Computed values

pristine Co(0001), surface Co atom (bonded to 9 Co, and to O of the adsorbate; 0.1 Å above the adsorbate-free surface's top heavy atom; one of 4 alike) beside intact adsorbed MoO2Cl2, coverage 1.19 per nm² by RPBE ΔSCF on r²SCAN+rVV10 geometries (remark: its lab check passed, but had no case like this; partly dissociated, with a bond stretched by over 18%; its calibration, in a metal, may not carry over; at best metastable, as a reacted form is lower; about the mean of a spin-split line) -> E<sub>B</sub>(Co 2p3/2) (E<sub>F</sub> = 0, calibrated to one experimental line) 778.12 eV
CoSi<sub>2</sub>(111) (bare, Si-Co-Si termination), surface Co atom (bonded to H and 7 Si; 0.6 Å below the adsorbate-free surface's top heavy atom) beside reacted SiH2(NEt2)2 (split into C8H21N2Si (on Co and Si) and H (on Co)), coverage 0.91 per nm² by PBEsol ΔSCF on r²SCAN+rVV10 geometries (remark: its lab check passed, but had no case like this; its calibration, in a metal, may not carry over; other products may be lower) -> E<sub>B</sub>(Co 2p3/2) (E<sub>F</sub> = 0, calibrated to one experimental line) 778.60 eV